formula & case & method & remark & free energy of reaction ΔG$_r$ (T = 25 °C) [kJ/mol] \\
\hline
the aqueous reaction HF + SiH(OH)(SiH3)2 → SiHF(SiH3)2 + H2O & undissociated molecules at 1 mol/L in pure water, no explicit solvent & LC-ωPBE-D3(BJ)/SMD//B3LYP-D4 & checked against only a few measurements; the continuum hydrates HF too weakly & -30.5 \\
the aqueous reaction H2O2 + Ge(OH)(GeH3)3 → H2O + Ge(OH)(GeH3)2(OGeH3) & undissociated molecules at 1 mol/L in pure water, no explicit solvent & ωB97M-V/C-PCM//B3LYP-D4 & checked against only a few measurements & -358.4 \\
transformation of CH$_3$C(O)OOH plus SiH(OH)(AsH$_2$)(SiH$_3$) into CH$_3$COOH plus Si(OH)$_2$(AsH$_2$)(SiH$_3$) under aqueous conditions & undissociated solutes at 1 mol L⁻¹ in pure water, no explicit solvent molecules & DLPNO-CCSD(T)/CBS//B3LYP-D4 plus ωB97M-V/SMD solvation & checked against only a few measurements & -447.4 \\
transformation of NH$_2$OH plus Si(OH)$_4$ into Si(OH)$_3$(ONH$_2$) plus H$_2$O under aqueous conditions & undissociated solutes at 1 mol L⁻¹ in pure water, no explicit solvent molecules & r²SCAN-D4/SMD//B3LYP-D4 & checked against only a few measurements & 13.9 \\
aqueous reaction H3PO4 + [Ga(OH)3(NH2)]⁻ → NH3 + [P(O)(OH)2(OGa(OH)3)]⁻ & undissociated solutes at 1 mol L⁻¹ in pure water, no explicit solvent molecules & r²SCAN-D4/SMD//B3LYP-D4 & checked against only a few measurements & -109.9 \\
transformation of HF plus SiH$_2$(OH)(SnH$_3$) into SiH$_2$F(OH) plus SnH$_4$ under aqueous conditions & undissociated solutes at 1 mol L⁻¹ in pure water, no explicit solvent molecules & PBE0-D3(BJ)/SMD//B3LYP-D4 & checked against only a few measurements; the continuum hydrates HF too weakly & -111.8 \\
the aqueous reaction H3PO4 + Hf(OH)3(OHfF(OH)2) → P(O)(OH)2(OHfF(OH)2) + Hf(OH)4 & undissociated molecules at 1 mol/L in pure water, no explicit solvent & DLPNO-CCSD(T)/CBS//B3LYP-D4 plus ωB97M-V/SMD solvation & checked against only a few measurements & -8.9 \\
[Si(OH)(BH$_3$)(SiH$_3$)$_2$]⁻ + CH$_3$C(O)OOH → [Si(OH)(BH$_3$)(SiH$_3$)(OSiH$_3$)]⁻ + CH$_3$COOH (in water) & undissociated solutes at 1 mol L⁻¹ in pure water, no explicit solvent molecules & LC-ωPBE-D3(BJ)/SMD//B3LYP-D4 & checked against only a few measurements & -515.6 \\
the aqueous reaction SiF2(SiH3)2 + NH3 → SiF2(NH2)(SiH3) + SiH4 & undissociated molecules at 1 mol/L in pure water, no explicit solvent & r²SCAN-D4/SMD//B3LYP-D4 & checked against only a few measurements & -85.7 \\
formation of Mo(O)$_2$Br(OH) and Mo(O)$_2$(OH)$_2$ from HBr and Mo(O)$_2$(OH)(OMo(O)$_2$(OH)) in an aqueous medium & undissociated solutes at 1 mol L⁻¹ in pure water, no explicit solvent molecules & LC-ωPBE-D3(BJ)/SMD//B3LYP-D4 & checked against only a few measurements & -6.2 \\
transformation of H$_2$O plus GeF$_3$(SnH$_3$) into GeF$_3$(OH) plus SnH$_4$ under aqueous conditions & undissociated solutes at 1 mol L⁻¹ in pure water, no explicit solvent molecules & PBE0-D3(BJ)/SMD//B3LYP-D4 & checked against only a few measurements & 55.5 \\
the aqueous reaction HCl + Ti(NH2)3(NHTi(NH2)3) → TiCl(NH2)3 + Ti(NH2)4 & undissociated molecules at 1 mol/L in pure water, no explicit solvent & PBE0-D3(BJ)/SMD//B3LYP-D4 & checked against only a few measurements & -92.8 \\